- rhombohedral BaCaPb₂Sn₂ [R3̄m]: r2SCAN net magnetic moment μ 0.0 μ_B/atom
- NiBe3O [P-4m2]: r2SCAN (remark: the magnetic order is undecided) net magnetic moment μ 0.0 μ_B/atom
- orthorhombic VWN₃ [Pmc2₁]: r2SCAN net magnetic moment μ 0.0 μ_B/atom
- orthorhombic K₂CdSn [Cmcm]: r2SCAN net magnetic moment μ 0.0 μ_B/atom
- monoclinic SrCeMnCrO₆ [P2₁]: r²SCAN+U net magnetic moment μ 0.0 μ_B/atom
- tetragonal Sr₂SbF [P4/nmm]: r2SCAN net magnetic moment μ 0.0 μ_B/atom
- triclinic Cu₂Hg₂O₅ [P1]: r²SCAN+rVV10 net magnetic moment μ 0.0 μ_B/atom
- SrCuAsF7 [P21/m]: r2SCAN net magnetic moment μ 0.0 μ_B/atom
- Li3Fe(O2)3 [P6322]: r²SCAN+U net magnetic moment μ 0.0 μ_B/atom
- rhombohedral Fe₃InRh₂O₉ [R3̄c]: r²SCAN+U net magnetic moment μ 0.0 μ_B/atom
- MgSe [I41md]: r²SCAN+rVV10 net magnetic moment μ 0.0 μ_B/atom
- trigonal ScIn₃Se₆ [P3m1]: r²SCAN+rVV10 net magnetic moment μ 0.0 μ_B/atom